First-principles data

Calculations on scission of surface-bound CF3C(O)2CHC(CF3)O into surface-bound CHC(CF3)O and CF3C(O)O on Rh(111) with harmonic transition-state theory on r²SCAN+rVV10//rev-vdW-DF2 (remark: the same calculation in rev-vdW-DF2 missed its lab check on barriers; the slab's lower magnetic state isn't used) yield a log10(k_f/s⁻¹) at 200 °C of 8.3, a log10(k_f/s⁻¹) at 300 °C of 9.2, a log10(k_f/s⁻¹) at 400 °C of 9.8 and a base-10 logarithm of the per-site reverse rate constant in s⁻¹ at 300 °C and unit coverages of -0.7. With rev-vdW-DF2, we obtain for the band of the symmetric N-H stretch of weakly hydrogen-bonded NH2 bonded to Si (the lower in wavenumber of 2 such; one mode per cell) at the reacting site before the step N-H* + Hf(NEtMe)4 → N-Hf(NEtMe)3* + HNEtMe on α-cristobalite SiO2(101) at a coverage of 4.9 NH2 nm⁻² (1.6 nm² supercell) (remark: not checked against measurements; one of several forms of this termination) an I_IR per cell (E ⊥ surface) of 4.2 km/mol. With RPBE//rev-vdW-DF2, we obtain for atomic F adsorbed on Ru(0001) precovered with 9.8 F per nm² (1.02 nm² cell) (remark: the same calculation in rev-vdW-DF2 missed its lab check on clean surfaces) an E_ads (negative if bound) of -3.11 eV and a shift in adsorption energy vs. the clean surface (positive if weaker) of 0.63 eV. With optB88-vdW//rev-vdW-DF2, we obtain for adsorbed SiC on the Al-terminated γ-TiAl(110) surface (remark: the same calculation in rev-vdW-DF2 missed its lab check) a formation energy (gas-phase references: CH4, SiH4, H2) of 0.54 eV. Calculations on Si-doped rutile TiO2 (1 Si replacing Ti in 8 formula units) (fully strained epitaxial (101) film on SnO2, P1 phase, ideal rutile axes) with DFT-PBEsol (remark: not checked against measurements; undoped rutile TiO2 comes out much too soft; includes local shifts around the defects) yield an average polar shift of Ti in the a direction of 0.035 Å, an average b-axis polar displacement of titanium atoms of 0.008 Å and an average polar displacement of Ti along c of 0.003 Å. With r²SCAN with a full core hole, we obtain for an O atom (neighbours Ga at 1.89 Å (which has 5 O), Zn at 1.91 Å (4 O), In at 2.02 Å (5 O)) in amorphous InGaZnO4 (a-InGaZnO4) (pristine, quenched model 7, 1 eV broadening, energies calibrated against the measured ZnO peak) (remark: such values missed their lab check; a learned potential made the glass) an O K-edge absorption threshold (taken at a cross-section of 0.25 Mb) of 531.53 eV, a center of gravity of the O K-edge absorption from 528 to 548 eV of 538.92 eV, an O K-edge XAS peak position (1st of 3 peaks) of 534.2 eV, a position of the 2nd of 3 oxygen K-edge absorption peaks of 537.3 eV and a position of the 3rd of 3 oxygen K-edge X-ray absorption peaks of 539.5 eV. Calculations on the reaction Ru(dmbd)(CO)3 → Ru(dmbd)(CO)2* + CO (Ru(dmbd)(CO)3 = tricarbonyl(2,3-dimethylbutadiene)ruthenium) at a full inhibitor layer of acetic acid (bound by AcOH + NH2* → C2H3O2* + NH3; 4.3 per nm²) on non-crystalline Si3N4 with 4.3 surface NH2 and 4.3 surface NH per square nanometer (1.16 nm² surface unit cell, gas-phase pressure of 10 Pa) with transition-state theory on ωB97M-V//r²SCAN+rVV10 (remark: not checked against measurements; a spectator ligand has slipped on or left its metal; its edge-sharing tetrahedra may be unusually reactive; one patch of a glass that a learned potential made; the slab has a lower form; with estimated vibrations) yield a log10 of the net rate per site in s⁻¹ at 150 °C, ignoring competing reactions of -22.3, a log10 of the net rate per site in s⁻¹ at 250 °C, ignoring competing reactions of -18.1 and a log10 of the net rate per site in s⁻¹ at 350 °C, ignoring competing reactions of -15.2. With rev-vdW-DF2, we obtain for the band of the antisymmetric B-H stretch of BH2 bonded to Si (one mode per cell) at the reacting site after the step BH3(g) → BH2* + H* (at the two atoms of one dimer (bare Si and bare Si)) on clean Si(001)-(2×1) surface (2.4 nm² supercell) (remark: the product may have lower forms) an ω_harm of 2595 cm⁻¹. With B2GP-PLYP-D3(BJ)//ωB97X-D3(BJ), we obtain for the gas-phase dissociation toluene → CH2Ph + H (remark: not checked against measurements; spin-contaminated) a 0 K bond dissociation energy of 3.88 eV. Calculations on the reaction Ga (second layer) + Si (top layer) → Ga (top layer) + Si (second layer) (direct exchange between the top two layers; the two bonded atoms swap places directly, with no adatom or vacancy to help) on clean Si(001)-2×1 with −1.5% in-plane biaxial strain (surface cell area 2.29 nm²) with rev-vdW-DF2//r²SCAN+rVV10 (remark: not checked against measurements; its electronic state is in doubt) yield a reaction barrier starting from an intermediate, E_act of 0.88 eV and a backward reaction barrier of 1.36 eV. Calculations on the reaction Ti-O + H2O → Ti-OH + H-O of one molecule with one Ti-O bond in non-crystalline TiSi2O6 (at one 1.79 Å bond picked as typical, with the attacked Ti bonded to 4 O, and the leaving O to 1 Si and 1 Ti at an angle of 165° to the bond, at the transition state) with r²SCAN+rVV10 (remark: a learned potential made the glass; other bonds change too; the attacked bond doesn't fully break) yield an imaginary wavenumber ν̃‡ with the spectator glass atoms fixed of 207 cm⁻¹, a distance of the departing oxygen atom from the attacked titanium atom of 2.13 Å, a d(Ti–O) between the attacked atom and the O from the molecule of 1.84 Å, an internuclear distance r from the transferred H to the O of the attacking molecule of 1.78 Å and a distance between the leaving O and the transferred H of 1.00 Å. With LC-ωPBE-D3(BJ)/SMD//B3LYP-D4, we obtain for the aqueous cleavage of the Sb-O bond of Sb(OH)2-OSb(OH)2 (a cluster model of the native oxide of a III-V compound of Sb) by HF2⁻ (3 additional explicit water molecules, 1 M etchant, associative mechanism) (remark: this method missed its lab check; the change with temperature is unreliable) a log10 of the Eyring rate constant per bond (s⁻¹) at 80 °C and 1 M etchant of 6.4.